First-principles data

MgRuAs (Pnma), neutral Mg-on-Ru antisite, 24-atom cell, from the pure elements
functional: DFT (PBEsol)
defect formation energy: 0.83 eV

(001) BiPdMg₄ surface (C2/c, #15), 10.5 Å slab
functional: r2SCAN+SOC
remark: doubtful: it includes the strain energy of another functional's geometry
surface energy: 0.78 J/m2

VHf₄C₅ (I4/mmm, #139)
functional: PET-MAD-S 1.6 (machine-learned potential)
energy of formation: -0.95 eV/atom

ordered ScCo₂Mg₀.₅Zn₀.₅ (Amm2, #38)
functional: optB88-vdW
calculated band gap: 0.00 eV

TiAu2Zn2 (Cmcm), (001) surface, 8.6 Å film
functional: BEEF-vdW
density of states within about 0.2 eV of the Fermi level: 0.708 states/eV per atom

Cu₂Ir₂SO₅ (Cm, #8)
functional: DFT (PBEsol)
volume: 12.4 Å³/atom

CsBr₃ (cesium tribromide) (Pnma, #62)
functional: PET-OMat-S+D3(BJ) (machine-learned potential)
volume: 39.5 Å³/atom

(110) Zn₄Zr₅Sc surface (P4/mmm, #123), 9.2 Å slab
functional: HSE06 hybrid DFT
density of states within about 0.2 eV of the Fermi level: 0.670 states/eV per atom

Co₄Au₃NaO₈ (Imm2, #44)
functional: r2SCAN meta-GGA
calculated band gap: 0.66 eV

Ga₃Ru₂Mg₃ (P-62m, #189), V_Ru[0] defect, 24-site supercell
functional: MVS
density of states within about 0.4 eV of the Fermi level: 0.416 states/eV per atom

AlTa₂ (I4/mcm, #140)
functional: HSE06 hybrid DFT
remark: doubtful: it includes the strain energy of another functional's geometry
energy of formation: -0.24 eV/atom
measured: AlTa2 (P42/mnm): formation enthalpy -34.2 kJ/mol (298 K, Knudsen effusion mass spectrometry)

HfAu5 (C2/m), (010) surface, 7.9 Å film
functional: PET-OMAD-S (machine-learned potential)
surface energy: 1.57 J/m2

Pt8PdCu2 (P-1), neutral Cu vacancy, 33-atom cell, from the pure elements
functional: PET-OMAD-S (machine-learned potential)
defect formation energy: 1.40 eV

(100) Ru₂WNbTa₂ surface (Cmmm, #65), 6.7 Å slab
functional: DFT (PBEsol)
surface energy: 2.82 J/m2

LiMnBO₃ (lithium manganese borate) (P-6, #174), Pb_Li defect, 1/6 substitution
functional: r2SCAN meta-GGA
remark: not the ground state
calculated widest gap near the Fermi level: 0.894 eV
calculated gap between filled and empty levels: 0.894 eV

ordered Al₀.₂₅Ga₀.₇₅As₀.₇₅Sb₀.₂₅ (Cm, #8)
functional: DFT (PBEsol)
energy of formation: -0.25 eV/atom

Fe₆SiGe₂ (P-62m, #189)
functional: TASK
density of states within about 0.4 eV of the Fermi level: 0.494 states/eV per atom
spin polarisation near the Fermi level: -51.16 %
largest spin moment on one atom: 2.660 μB

Ru5Si3 (P63/mcm), neutral Ru-on-Si antisite, 32-atom cell, Si-rich
functional: PET-MAD-S 1.6 (machine-learned potential)
defect formation energy: 3.80 eV

D023 ZrAl3 (I4/mmm), (100) surface, 4.0 Å film
functional: r2SCAN meta-GGA
mean distance to the nearest neighbour: 2.707 Å
distance between the film's outermost nuclei: 3.032 Å
shortest distance between two atoms: 2.573 Å

AmOCl (americium oxychloride) (P4/nmm, #129), (100)-oriented surface, 5.9 Å slab
functional: PBEsol+U
remark: doubtful: it includes the strain energy of another functional's geometry
surface energy: 0.88 J/m2

(100) Ag₂GeSTe₂ surface (Cmc2₁, #36), 6.5 Å slab
functional: r2SCAN meta-GGA
surface energy: 0.14 J/m2

Zn₂IrTa (I-4m2, #119), Ta_Ir[0] defect, 32-atom cell, chemical potentials of the pure elements
functional: HSE06 hybrid DFT
remark: doubtful: it includes the strain energy of another functional's geometry
defect formation energy: 3.81 eV

HgCsFCl₂ (P2₁/m, #11), S_F defect, 1/6 substitution
functional: HSE06 hybrid DFT
calculated widest gap near the Fermi level: 2.305 eV
calculated gap between filled and empty levels: 2.305 eV
net spin moment of the cell: 1 μB
largest spin moment on one atom: 0.543 μB

SnCdSe₂ (P-1, #2), Hᵢ[0] defect, 24-atom cell, chemical potentials of the pure elements
functional: DFT (PBEsol)
defect formation energy: 1.23 eV

CdZn3Se4 (Amm2), Sb substituting for Se (next to 2 Cd and 2 Zn), 1 in 16
functional: HSE06 hybrid DFT
remark: doubtful: it includes the strain energy of another functional's geometry
substitution energy: 2.75 eV

AlPt₆Hf (P4/mmm, #123)
functional: HISS
calculated band gap: 0.00 eV

CuK₄RbSb₂ (R-3m, #166)
functional: r2SCAN+D4
energy of formation: -0.46 eV/atom

ordered In₀.₆Al₀.₄As₀.₂Sb₀.₈ (C2, #5), V_Sb[0] defect (next to 2 Al and 2 In), 30-atom cell, chemical potentials of the pure elements
functional: DFT (PBEsol)
defect formation energy: 2.75 eV

(11-20) RuCrMo₂N₄ surface (P3m1, #156), 5.6 Å slab
functional: HSE06 hybrid DFT
density of states within about 0.2 eV of the Fermi level: 0.296 states/eV per atom

Ca₄OCl₆ (P6₃mc, #186), N_O defect, 1/4 substitution
functional: HSE06 hybrid DFT
calculated widest gap near the Fermi level: 3.179 eV
calculated gap between filled and empty levels: 1.987 eV
net spin moment of the cell: 1 μB

(11-20) GaAuTi₄C₂ surface (P-6m2, #187), 4.6 Å slab
functional: DFT (PBEsol)
work function: 3.76 eV

(001) CoZrSi surface (Pnma, #62), 10.6 Å slab
functional: r2SCAN meta-GGA
surface energy: 2.68 J/m2